spinel GeCu₂O₄, Co atom occupying a Cu lattice site (CoCu), on 1 of 8 sublattice sites by GGA-PBEsol (remark: not the ground state; doubtful: it relaxed to a cell whose proportions differ from the given one's by over 8%) → density of electronic states g(E) within roughly 0.4 eV on either side of the Fermi level 0.383 states/eV per atom, spin polarisation in the vicinity of the Fermi level -40.61 %, total spin magnetic moment of the cell 9.662 Bohr magnetons, maximum local spin moment 2.592 Bohr magnetons
TaRhGe (Pnma) by GGA-PBEsol → density of electronic states g(E) within roughly 0.4 eV on either side of the Fermi level 0.393 states/eV per atom
VMoIr₆ (P6̄m2), Cu atom occupying an Ir lattice site (Cu(Ir)) (site 2 of 2), Cu doping level: 5.56% by HSE06 hybrid DFT → density of electronic states g(E) within roughly 0.4 eV on either side of the Fermi level 0.395 states/eV per atom
HfZrPtTe₆ (P3m1), neutral Te vacancy (VTe) (site 5 of 6), calculated in a cell of 36 atoms by DFT-LDA → density of electronic states g(E) within roughly 0.4 eV on either side of the Fermi level 0.354 states/eV per atom
Y₅HfP₆ (C2/m), As atom occupying a P lattice site (AsP) (site 1 of 2), on 1 of 18 sublattice sites by BLYP → density of electronic states g(E) within roughly 0.4 eV on either side of the Fermi level 0.194 states/eV per atom
CaScIn6 (P4/mmm), neutral Sc vacancy, 32-atom cell by optB88-vdW → density of electronic states g(E) within roughly 0.4 eV on either side of the Fermi level 0.515 states/eV per atom
Hf₄InGeN₂ (P6̄m2), neutral N vacancy (VN), calculated in a cell of 32 atoms by r2SCAN meta-GGA → density of electronic states g(E) within roughly 0.4 eV on either side of the Fermi level 0.420 states/eV per atom
Sr₄RuFeO₈ (Cmmm) by GGA-PBEsol → density of electronic states g(E) within roughly 0.4 eV on either side of the Fermi level 0.387 states/eV per atom, spin polarisation in the vicinity of the Fermi level -42.92 %, maximum local spin moment 2.246 Bohr magnetons
Ca₅Al₄ (C2/m), neutral Ca vacancy (VCa) (7-fold site), calculated in a cell of 36 atoms by r2SCAN meta-GGA → density of electronic states g(E) within roughly 0.4 eV on either side of the Fermi level 0.692 states/eV per atom
shandite Co₃Sn₂Se₂ (R3̄m) by r2SCAN meta-GGA → density of electronic states g(E) within roughly 0.4 eV on either side of the Fermi level 0.401 states/eV per atom, spin polarisation in the vicinity of the Fermi level -36.81 %, maximum local spin moment 1.439 Bohr magnetons
TaRh₂ (P6₃/mmc), neutral Rh vacancy (VRh) (14-fold site), calculated in a cell of 36 atoms by optPBE-vdW → density of electronic states g(E) within roughly 0.4 eV on either side of the Fermi level 0.691 states/eV per atom
rock-salt MnN, Bi atom occupying a Mn lattice site (BiMn), on 1 of 16 sublattice sites by r2SCAN meta-GGA (remark: not the ground state) → density of electronic states g(E) within roughly 0.4 eV on either side of the Fermi level 0.350 states/eV per atom, spin polarisation in the vicinity of the Fermi level 45.27 %, maximum local spin moment 3.624 Bohr magnetons
Ba₆IrPt₂ (R3̄), Co atom occupying an Ir lattice site (CoIr), on 1 of 4 sublattice sites by DFT-LDA → density of electronic states g(E) within roughly 0.4 eV on either side of the Fermi level 0.720 states/eV per atom
Mg₃La₂Zn₃ (R3m), neutral Zn vacancy (VZn) (site 1 of 3), calculated in a cell of 32 atoms by PBEsol+D3(BJ) → density of electronic states g(E) within roughly 0.4 eV on either side of the Fermi level 0.497 states/eV per atom
Ba₃MgLa₃Se₈ (R3̄m), neutral Mg on the Se site (MgSe) (5-fold site), calculated in a cell of 30 atoms by GGA-PBEsol → density of electronic states g(E) within roughly 0.4 eV on either side of the Fermi level 0.351 states/eV per atom
AuAgCu2 (P4/mmm), neutral Cu vacancy, 32-atom cell by r2SCAN meta-GGA → density of electronic states g(E) within roughly 0.4 eV on either side of the Fermi level 0.267 states/eV per atom